Computed values

Within PBEsol, ordered BaHf₀.₅Zr₀.₅O₃ in P4/mmm (uniaxial [001] strain of +1.5%) is found to have a lowest optical phonon frequency at Γ (imaginary shown as negative) of 83.31 cm⁻¹ and a relative permittivity εr (electronic contribution, averaged over directions) of 4.836. CaF2-type nickel disilicide ((001) biaxial strain, ε = +0.75%) was studied in MACE-MPA-0 (machine-learned potential), where its lowest optical phonon frequency at Γ (imaginary shown as negative) equals 257.1 cm⁻¹. Within PET-OMat-S (machine-learned potential), PbMgSSe in Pmm2 is found to have a lowest optical phonon frequency at Γ (imaginary shown as negative) of 65.60 cm⁻¹. half-Heusler yttrium platinum bismuthide (-4.5% (111) biaxial strain, out-of-plane dimension fixed) was studied in PET-OMat-S (machine-learned potential), where its lowest optical phonon frequency at Γ (imaginary shown as negative) equals 124.6 cm⁻¹. AlB2-type YB2 in P6/mmm (+0.8% biaxial strain in the (0001) plane) was studied in PBE, where its lowest optical phonon frequency at Γ (imaginary shown as negative) equals 346.8 cm⁻¹. Within PET-MAD-S 1.6 (machine-learned potential), LuSbN₂F₂ in P4̄m2 is found to have a lowest optical phonon frequency at Γ (imaginary shown as negative) of 93.31 cm⁻¹. Within AM05, B2 MgPd (uniaxial [001] strain of +1%) is found to have a lowest optical phonon frequency at Γ (imaginary shown as negative) of 250.9 cm⁻¹. Within PET-OMAD-S (machine-learned potential), titania in P3₂21 is found to have a lowest optical phonon frequency at Γ (imaginary shown as negative) of 31.85 cm⁻¹. Within PBE, CdI2-type palladium ditelluride (at 6 GPa) is found to have a lowest optical phonon frequency at Γ (imaginary shown as negative) of 82.07 cm⁻¹. A freestanding sheet of ordered GeS₀.₅Se₀.₅ (+2% in-plane uniaxial strain perpendicular to the shortest lattice vector, other dimensions fixed) was studied in CHGNet 0.3.0 (machine-learned potential) (remark: doubtful: it relaxed to a cell whose proportions differ from the given one's by over 8%), where its lowest optical phonon frequency at Γ (imaginary shown as negative) equals 59.02 cm⁻¹. magnesium silicon arsenide in Pna2₁ was studied in SevenNet-l3i5 (machine-learned potential), where its lowest optical phonon frequency at Γ (imaginary shown as negative) equals 55.23 cm⁻¹. Within EAM (force field), ZrTi2 in P6/mmm (+1% biaxial strain in the (0001) plane) is found to have a lowest optical phonon frequency at Γ (imaginary shown as negative) of -60.66 cm⁻¹. Within MACE-MPA-0+D3(BJ) (machine-learned potential), AsCl3 in P212121 is found to have a lowest optical phonon frequency at Γ (imaginary shown as negative) of 23.17 cm⁻¹. Within PBEsol+D3(BJ), InAlPSb in Pmm2 (+2.4% uniaxial strain along [001], other dimensions held) is found to have a lowest optical phonon frequency at Γ (imaginary shown as negative) of 62.49 cm⁻¹. When unstrained BaO (Fm-3m) is measured, the electronic permittivity is 3.9 (from n squared). When unstrained BaO (rock-salt, Fm-3m) is measured, the refractive index is 1.98 (at 589 nm). NiAs-type BaO in P63/mmc (+1% biaxial strain in the (0001) plane) was studied in r²SCAN, where its lowest optical phonon frequency at Γ (imaginary shown as negative) equals 76.83 cm⁻¹, its relative permittivity εr (electronic contribution, averaged over directions) equals 4.157, its n_avg (long-wavelength limit, mean over directions) equals 2.039 and its double refraction (ne − no) equals 0.038. L10 CoNi in P4/mmm (at 15 GPa) was studied in MEAM (force field), where its lowest optical phonon frequency at Γ (imaginary shown as negative) equals 256.3 cm⁻¹. BiPSeTe₂ in R3m was studied in PBE+D3(BJ), where its lowest optical phonon frequency at Γ (imaginary shown as negative) equals 48.19 cm⁻¹. Within PBE, lonsdaleite germanium is found to have a lowest optical phonon frequency at Γ (imaginary shown as negative) of 50.65 cm⁻¹. MoSnS₄ in Cmmm was studied in MACE-MPA-0 (machine-learned potential), where its lowest optical phonon frequency at Γ (imaginary shown as negative) equals -65.44 cm⁻¹. Within MACE-MPA-0 (machine-learned potential), ordered Mg₀.₅Zn₀.₅ZrO₃ in R3 is found to have a lowest optical phonon frequency at Γ (imaginary shown as negative) of 75.57 cm⁻¹. HgZn₂Se₃ in Immm was studied in PBE+D3, where its lowest optical phonon frequency at Γ (imaginary shown as negative) equals -62.08 cm⁻¹. Within EAM (force field), Pt3Ag2Cu7 in P-4m2 is found to have a lowest optical phonon frequency at Γ (imaginary shown as negative) of 60.72 cm⁻¹. Pb₂TiTaO₆ in P4/mmm was studied in SevenNet-l3i5 (machine-learned potential), where its lowest optical phonon frequency at Γ (imaginary shown as negative) equals 23.35 cm⁻¹. Within PBE, GeTiO₄ in Cmmm is found to have a lowest optical phonon frequency at Γ (imaginary shown as negative) of 65.93 cm⁻¹.